Computed values

Task: estimate the DD-RSH-CAM result for the gold interstitial (Au_i) in cubic scandia (Ia-3) (remark: a lower state may be missing; the carriers may be the host's own; a charge may not be stable; a further charge may be stable; this method missed its lab check).
Answer: highest thermodynamically stable charge state 5 e

Task: estimate the HSE06 result for a zinc dopant on an aluminum site (Zn_Al) in ordered Ga0.875Al0.125As (F-43m) (an ordered alloy) (remark: not checked against measurements).
Answer: highest thermodynamically stable charge state 0.00 e and lowest stable charge state -1 e

Task: estimate the DD-RSH-CAM result for Na on Ti's site in tetragonal BaTiO3 (P4mm) (remark: the perfect host is probably unstable at 0 K).
Answer: highest thermodynamically stable charge state 1 e and lowest stable charge state -3 e

Task: estimate the r2SCAN with HSE06 band edges result for a sulfur dopant on an oxygen site (S_O) in orthorhombic PZO (on the 4f site with 2 Zr neighbours at a mean 2.05 Å) (remark: a lower state may be missing; a further charge may be stable).
Answer: highest thermodynamically stable charge state 6 e

Q: What does r2SCAN with HSE06 band edges give for a niobium dopant on a magnesium site (Nb_Mg) in normal spinel magnesium aluminate (remark: a further charge may be stable)?
A: The highest thermodynamically stable charge state is 3 e.

Q: What does HSE06 give for a manganese dopant on an aluminum site (Mn_Al) in ordered In0.5Al0.5P (P-4m2) (remark: this method missed its lab check)?
A: The highest thermodynamically stable charge state is 0.00 e and the lowest stable charge state is -1 e.

Task: estimate the DD-RSH-CAM result for a silicon dopant on a selenium site (Si_Se) in antimonselite (antimony triselenide) (on the 4c site with 3 Sb neighbours at a mean 2.87 Å) (remark: a further charge may be stable).
Answer: highest thermodynamically stable charge state 4 e and lowest stable charge state -2 e

Q: What does dielectric-dependent range-separated hybrid r2SCAN give for OH on Te's site in free-standing monolayer GaTe?
A: The q_max (stable charge states) is 1 e and the most negative stable charge state is -1 e.

Task: estimate the HSE06 result for interstitial C in MgZn7Se8 (F-43m) (an ordered alloy) (remark: a lower state may be missing; a charge may not be stable; this method missed its lab check).
Answer: highest thermodynamically stable charge state 3 e and lowest stable charge state -2 e

Task: estimate the r2SCAN with HSE06 band edges result for C on N's site in GaAl7N8 (Cm) (an ordered alloy, on the 2a site with 3 Al + 1 Ga neighbours at a mean 1.91 Å) (remark: a charge may not be stable; this method missed its lab check).
Answer: highest thermodynamically stable charge state 3 e

Q: What does r2SCAN with HSE06 band edges give for a strontium dopant on an aluminum site (Sr_Al) in ordered Ga0.75Al0.25P (P-43m) (an ordered alloy) (remark: a charge may not be stable; this method missed its lab check)?
A: The highest thermodynamically stable charge state is 1 e.

Q: What does HSE06 give for a lithium dopant on an arsenic site (Li_As) in monoclinic arsenic selenide (on the 4e site with 3 Se neighbours at a mean 2.42 Å)?
A: The highest thermodynamically stable charge state is 2 e and the lowest stable charge state is -2 e.

Q: What does HSE06 give for a titanium dopant on an aluminum site (Ti_Al) in ordered In0.25Al0.75P (P-43m) (an ordered alloy) (remark: this method missed its lab check)?
A: The highest thermodynamically stable charge state is 1 e and the lowest stable charge state is -1 e.

Q: What does HSE06 give for a barium dopant on a tellurium site (Ba_Te) in alpha-tellurium dioxide (P4_12_12) (remark: a further charge may be stable)?
A: The highest thermodynamically stable charge state is 0.00 e and the lowest stable charge state is -2 e.

Q: What does DD-RSH-CAM give for vanadium (V, which isn't a vacancy) on Mg's site in rutile MgF2 (P42/mnm) (remark: the carriers may be the host's own; a charge may not be stable; this method missed its lab check)?
A: The highest thermodynamically stable charge state is 3 e.

Q: What does DD-RSH-CAM give for a silver dopant on a boron site (Ag_B) in zinc-blende boron phosphide (F-43m) (remark: a charge may not be stable)?
A: The highest thermodynamically stable charge state is 2 e.

Task: estimate the HSE06 result for an iodine dopant on a selenium site (I_Se) in clausthalite (lead selenide) (remark: a further charge may be stable; this method missed its lab check).
Answer: highest thermodynamically stable charge state 1 e and lowest stable charge state 0.00 e

Q: What does r2SCAN with HSE06 band edges give for the iron interstitial (Fe_i) in silicon carbodiimide nitride (Aea2) (remark: a lower state may be missing)?
A: The highest thermodynamically stable charge state is 2 e.

Task: estimate the r2SCAN+rVV10 with HSE06 band edges result for interstitial Mo in GaAlSb2 (P-4m2) (an ordered alloy) (remark: a lower state may be missing; a charge may not be stable).
Answer: highest thermodynamically stable charge state 2 e

Q: What does r2SCAN with HSE06 band edges give for erbium replacing tin in inverse spinel Zn2SnO4 (P4122, No. 91) (remark: this method missed its lab check)?
A: The highest thermodynamically stable charge state is 1 e and the lowest stable charge state is -1 e.

Q: What does r2SCAN with HSE06 band edges give for the chlorine interstitial (Cl_i) in ordered Mg0.5Zn0.5O (Pmc2_1) (an ordered alloy) (remark: a lower state may be missing; a further charge may be stable; the guest may have taken a host atom's site)?
A: The highest thermodynamically stable charge state is 1 e and the lowest stable charge state is -1 e.

Q: What does HSE06 give for Rh on Pb's site in tetragonal PbTiO3 (P4mm)?
A: The highest thermodynamically stable charge state is 1 e and the lowest stable charge state is -1 e.

Q: What does HSE06 give for a zirconium dopant on an aluminum site (Zr_Al) in ordered Ga0.25Al0.75P (P-43m) (an ordered alloy) (remark: a further charge may be stable; this method missed its lab check)?
A: The highest thermodynamically stable charge state is 1 e and the lowest stable charge state is 0.00 e.

Q: What does r2SCAN with HSE06 band edges give for a niobium dopant on a dysprosium site (Nb_Dy) in bixbyite dysprosia (on the 8a site with 6 O neighbours at a mean 2.28 Å)?
A: The highest thermodynamically stable charge state is 2 e and the lowest stable charge state is -1 e.